Calculated properties

| Crystal | Space group | Case | Theory | Remark | Result |
|---|---|---|---|---|---|
| InGaZnO4 | P2/m | Hf on In's site next to interstitial O, Ga and Zn ordered in rows, charge +1, on the In site with 6 O at 2.17 to 2.23 Å and the O site with 1 Ga at 1.94 Å and 3 In at 2.21 to 2.23 Å | r²SCAN | - | Bader charge of O (one atom 6.0 Å from the defect's centre) -1.30 e; Bader charge of O (one atom 6.1 Å from the defect's centre) -1.30 e; Bader charge of Ga (one atom 6.3 Å from the defect's centre) 1.89 e |
| rock-salt magnesium oxide | - | zinc atom occupying a magnesium lattice site, charge 0, atom: O with 5 Mg at 2.08 to 2.10 Å and 1 Zn at 2.13 Å, 2.1 Å from the defect | r²SCAN | - | Bader charge of O (ground state) -1.61 e; change in the Bader charge of O (from the perfect crystal) 0.06 e |
| alpha-quartz silica | P3₂21 | missing oxygen atom adjacent to hydrogen at an interstitial site, charge +1, atom: O with 3 Si at 1.77 to 1.82 Å, 1.8 Å from the defect | r²SCAN | - | Bader charge of O (ground state) -1.65 e; change in the Bader charge of O (from the perfect crystal) -0.03 e |
| hydroxylated α-Al₂O₃(0001) surface with 15.3 bridging OH groups per nm² | - | surface O atom (bonded to Al, and to Mo of the adsorbate; 0.6 Å above the adsorbate-free surface's top heavy atom) beside the adsorbed product of the step O-H* + MoCl5 → O-MoCl4* + HCl, surface coverage 0.73 nm⁻² | r²SCAN on r²SCAN+rVV10 geometries | the product may have lower forms | Bader charge of O (ground state) -0.96 e; Bader charge of O (with the core hole, counting its charge) -0.64 e |
| zircon-type hafnium silicate | - | nitrogen atom occupying an oxygen lattice site adjacent to a missing oxygen atom, charge +1, atom: O with 2 Si at 1.65 to 1.83 Å and 1 Hf at 2.25 Å, 3.0 Å from the defect | r²SCAN | - | Bader charge of O (ground state) -1.60 e; change in the Bader charge of O (from the perfect crystal) -0.12 e |
| amorphous HfO2 with 6.7 OH per nm² | - | O atom (in ClMoO2; bonded to Mo, and to Hf of the surface) of the adsorbed product of the step O-H* + MoO2Cl2 → O-MoO2Cl* + HCl, coverage 0.84 per nm² | r²SCAN on r²SCAN+rVV10 geometries | one small patch, and a learned potential made the glass; the product may have lower forms | Bader charge of O (ground state) -1.00 e; Bader charge of O (with the core hole, counting its charge) -0.65 e; adsorbate's gain of Bader electrons with the core hole (which overstates the charge transfer) 0.35 |
| ordered Hf₀.₅Zr₀.₅O₂ | Pc | missing oxygen atom adjacent to a missing oxygen atom, polar orthorhombic phase, alternating Hf and Zr (001) planes, charge state -2, at the O site coordinated by 2 Hf (2.04–2.13 Å) and 1 Zr (2.17 Å) and the O site coordinated by 2 Hf (2.13–2.25 Å) and 2 Zr (2.13–2.26 Å) | r²SCAN | the vacancy's electrons may be shared out unevenly | Bader charge of O (one atom 3.4 Å from the defect's centre) -1.35 e; Bader charge of O (one atom 3.6 Å from the defect's centre) -1.37 e; Bader charge of O (one atom 3.7 Å from the defect's centre) -1.34 e; Bader charge of O (one atom 4.7 Å from the defect's centre) -1.33 e; Bader charge of O (one atom 5.2 Å from the defect's centre) -1.31 e |
| TiN(111) covered by 2/3 ML O + 1/3 ML OH, both on the N sites that continue the bulk lattice | - | surface O atom (bonded to 3 Ti; accepting an H bond from N; 0.1 Å below the adsorbate-free surface's top heavy atom) beside reacted BuNH2 (turned into C4H12N (with H from the slab, with no bond to the surface)), surface coverage 1.08 nm⁻² | r²SCAN on r²SCAN+rVV10 geometries | an idealized termination; other products may be lower; the hole is probably overscreened in this small cell | Bader charge of O (with the core hole, counting its charge) -0.83 e |
| rutile tin dioxide | - | tantalum atom occupying a tin lattice site adjacent to a zinc atom occupying a tin lattice site, charge -1, atom: O with 1 Ta at 1.88 Å, 1 Sn at 2.04 Å and 1 Zn at 2.30 Å, 1.9 Å from the defect | r²SCAN | - | Bader charge of O (ground state) -1.21 e; change in the Bader charge of O (from the perfect crystal) 0.08 e |
| ZrSiO₄ (zirconium silicate) | I4₁/amd | missing oxygen atom, charge state +2 | r²SCAN | - | Bader charge of O (mean over 2 atoms 2.8 Å from the defect's centre) -1.48 e; Bader charge of O (mean over 2 atoms 3.1 Å from the defect's centre) -1.48 e; Bader charge of Si (one atom 3.3 Å from the defect's centre) 3.19 e; Bader charge of O (mean over 2 atoms 3.4 Å from the defect's centre) -1.48 e; Bader charge of O (one atom 3.8 Å from the defect's centre) -1.45 e; Bader charge of O (one atom 4.2 Å from the defect's centre) -1.61 e |
| (010)-oriented monoclinic ZrO₂ between two (001)-oriented TiN electrodes | - | O atom (bonded to 4 Zr at 2.06 to 2.61 Å; 4.3 Å into the monoclinic ZrO2(010) from the electrode's outer plane) in a stack | r²SCAN | one small model of the interface; the stack has a lower, rebuilt form; the stack's own moments are left out | Bader charge of O (ground state) -1.35 e |
| bixbyite indium(III) oxide | Ia-3 | nickel atom occupying an indium lattice site, net charge +1, on the indium lattice site with 6 In–O bonds of 2.18 Å | r²SCAN | - | Bader charge of O (mean over 6 atoms 1.9 Å from the defect's centre) -1.13 e; Bader charge of In (mean over 6 atoms 3.3 Å from the defect's centre) 1.93 e; Bader charge of In (mean over 3 atoms 3.8 Å from the defect's centre) 1.93 e; Bader charge of O (mean over 2 atoms 4.1 Å from the defect's centre) -1.28 e |
| cubic scandia | - | nitrogen atom occupying an oxygen lattice site adjacent to a missing oxygen atom, charge -1, atom: O with 4 Sc at 2.06 to 2.17 Å, 2.8 Å from the defect | r²SCAN | leaves out electrons in basins with no nucleus | Bader charge of O (ground state) -1.38 e; change in the Bader charge of O (from the perfect crystal) 0.00 e |
| hexagonal La2O3 | P-3m1 | Sb on La's site, charge 0, atom: O with 1 Sb at 2.05 Å and 3 La at 2.43 Å, 2.1 Å from the defect | r²SCAN | - | Bader charge of O (ground state) -1.36 e; change in the Bader charge of O (from the perfect crystal) 0.00 e |
| monoclinic HfO2(010) between W(110) electrodes | - | O atom (bonded to 3 Hf at 2.04 to 2.33 Å and 1 W at 2.06 Å; 2.1 Å into the monoclinic HfO2(010) from the electrode's outer plane) in a stack | r²SCAN | one small model of the interface | Bader charge of O (ground state) -1.33 e; gain of electrons on the atom with a core hole (in the bands within about 1 eV of the Fermi level) -0.03 |
| Ir(111)-(2×2)-O (θ = 1/4, fcc sites) | - | surface O atom (bonded to Ir, and to C of the adsorbate; 0.8 Å above the adsorbate-free surface's top heavy atom) beside intact adsorbed CoCp(CO)2, surface coverage 0.98 nm⁻² | r²SCAN on r²SCAN+rVV10 geometries | partly dissociated, with a bond stretched by over 18%; at best metastable, as a reacted form is lower; a bond of the surface opens | Bader charge of O (ground state) -1.06 e; Bader charge of O (with the core hole, counting its charge) -0.70 e |